[optPBE-vdW] CoGeTe (Pbca), neutral missing Co atom, 24 atoms/cell (remark: doubtful): net μ_spin per cell = 0.342 Bohr magnetons, largest local magnetic moment (spin contribution) = 0.061 Bohr magnetons